First-principles data

tetragonal Cd$_{3}$SeTe$_{2}$ (space group #119)
functional: MACE-MPA-0 (machine-learned potential)
energy of formation: -0.53 eV per atom

trigonal MgZnSe$_{2}$ (space group #156)
functional: DFT-LDA
energy of formation: -0.93 eV per atom

monoclinic Ge$_{4}$WSnO$_{8}$ (space group #10)
functional: GGA-PBE
remark: doubtful: it includes the strain energy of another functional's geometry
energy of formation: -1.27 eV per atom

rhombohedral CdZnSi$_{2}$O$_{6}$ (space group #146)
functional: r2SCAN meta-GGA
energy of formation: -2.30 eV per atom

rhombohedral Ag$_{2}$NbOsO$_{6}$ (space group #148)
functional: GGA-PBEsol
energy of formation: -1.29 eV per atom

Hf3ZrCP3 (space group Amm2)
functional: GGA-PBE
energy of formation: -1.15 eV per atom

cubic KYHf$_{2}$O$_{6}$ (space group #225)
functional: GGA-PBE
energy of formation: -2.98 eV per atom

tetragonal YCo$_{2}$Si$_{2}$ (space group #139)
functional: PET-OMat-S (machine-learned potential)
energy of formation: -0.83 eV per atom

rhombohedral InAlS$_{3}$ (space group #161)
functional: GGA-PBE
energy of formation: -0.74 eV per atom

monoclinic WMoS$_{2}$Se$_{2}$ (space group #6)
functional: vdW-DF-cx
remark: doubtful: it includes the strain energy of another functional's geometry
energy of formation: -0.84 eV per atom

monoclinic Ba$_{3}$Ti$_{4}$Cr$_{2}$O$_{15}$ (space group #5)
functional: PBE+U
energy of formation: -3.13 eV per atom

ZrNbO4 (space group R-3m)
functional: r2SCAN meta-GGA
remark: doubtful: it includes the strain energy of another functional's geometry
energy of formation: -3.14 eV per atom

monoclinic Mg$_{4}$SSe$_{3}$ (space group #8), Cm-ordered, unlike-pair fraction 46%
functional: r2SCAN meta-GGA
remark: doubtful: it includes the strain energy of another functional's geometry
energy of formation: -1.52 eV per atom

2H-SiC, starting prototype: wurtzite
functional: r2SCAN meta-GGA
energy of formation: -0.36 eV per atom
observed: SiC (phase not stated): formation enthalpy = -65.3 kJ/mol (298 K)

monoclinic Na$_{3}$Fe$_{2}$NiO$_{6}$ (space group #12)
functional: PBE+U
energy of formation: -1.66 eV per atom

trigonal AuCu$_{2}$ (space group #164)
functional: PET-OMAD-S (machine-learned potential)
energy of formation: 0.05 eV per atom

rhombohedral ZrTi$_{2}$Cr$_{2}$N$_{5}$ (space group #160)
functional: GGA-PBEsol
remark: doubtful: it includes the strain energy of another functional's geometry
energy of formation: -1.57 eV per atom

trigonal WSnTe$_{4}$ (space group #156)
functional: PET-OMat-S (machine-learned potential)
remark: doubtful: it includes the strain energy of another functional's geometry
energy of formation: 0.10 eV per atom

monoclinic TaVMoO$_{8}$ (space group #8)
functional: r2SCAN meta-GGA
energy of formation: -2.49 eV per atom

corundum-type Mg4Ta2O9 (space group P-3c1)
functional: GGA-PBEsol
remark: doubtful: it includes the strain energy of another functional's geometry
energy of formation: -2.92 eV per atom

tetragonal Hf$_{2}$TiCN$_{2}$ (space group #107)
functional: PW91
remark: doubtful: it includes the strain energy of another functional's geometry
energy of formation: -1.68 eV per atom

tetragonal NaLaTi$_{2}$O$_{6}$ (space group #121)
functional: MS2
energy of formation: -3.23 eV per atom

rhombohedral Ga$_{5}$PAs$_{4}$ (space group #160)
functional: r2SCAN+D3(BJ)
remark: doubtful: it includes the strain energy of another functional's geometry
energy of formation: -0.45 eV per atom

rhombohedral Ge$_{2}$Si$_{3}$C$_{3}$Sn$_{2}$ (space group #160)
functional: DFT-LDA
remark: doubtful: it includes the strain energy of another functional's geometry
energy of formation: 0.41 eV per atom